Computed values

r²SCAN gives Pd2AuHg (space group P4/mmm) a ΔEf of -0.2 eV/atom. r2SCAN+rVV10 predicts that ZrOSe (space group P4/nmm) has a bulk modulus B of 156 GPa. derived from HSE06, and from the study of doping limits (r2SCAN, against HSE06's band edges) gives ZnAg₂SiSe₄ (space group I4̄, tetragonal) an energy span from the hole-doping limit to the electron-doping limit of 1.00 eV. HSE06 predicts that Si₉O₁₇Te (space group P2₁, monoclinic) has a calculated Eg^dir of 4.22 eV and a calculated band gap including spin-orbit coupling of 4.20 eV. r²SCAN predicts that PdFeTi₂ (space group Fm3̄m, cubic) has a shear elastic modulus of 49 GPa and an elastic modulus (E) of 132 GPa. r²SCAN predicts that Mg₄Sr₃ON₄ (space group R3̄m, rhombohedral) has a ΔEf of -1.2 eV/atom. r²SCAN predicts that Th₃AsN₃ (space group C2/m, monoclinic) has a crystal density of 9.32 g/cm³ and a cohesive energy per atom of 6.87 eV/atom. r2SCAN+rVV10 predicts that a Si₃O₁₁P₂(11̄1) slab (space group P1, triclinic) (remark: may be polar) has a γ_surf of 1.6 J/m2. r²SCAN predicts that LuSc2WRu4 (space group I4/mmm) has a ΔEf of -0.5 eV/atom. r²SCAN gives v_O⁰ in Al₄Ga₂O₉ (space group P3̄c1, trigonal) a total magnetic moment difference (cell with one vacancy minus perfect cell) of 0.00 μB. r²SCAN predicts that BiBe₂Ni₅ (space group P4/nmm, tetragonal) has a volume per atom of 13 Å3/atom. r²SCAN predicts that a neutral Tl vacancy in TlScZr2Se6 (space group P-31m) (Tl-rich) has a defect formation enthalpy ΔHf of 1.5 eV. r²SCAN predicts that hexagonal La2O3 (space group P-3m1) has a crystal density of 6.58 g/cm³, an energy relative to competing phases of -446 meV per atom and a cohesive energy per atom of 6.96 eV/atom. In experiments on it, the density is 6.51 g/cm³ (hexagonal, X-ray) and the cohesive energy is 7.04 eV per atom. r²SCAN gives ilmenite-type SnTiO₃ a calculated Eg^dir of 1.87 eV. r²SCAN predicts that MgBa₃Si₂O₈ (space group P3̄, trigonal) has a calculated Eg^dir of 5.58 eV. HSE06 predicts that niobium tetrafluoride (space group I4/mmm, tetragonal) has a calculated electronic band gap of 2.5 eV.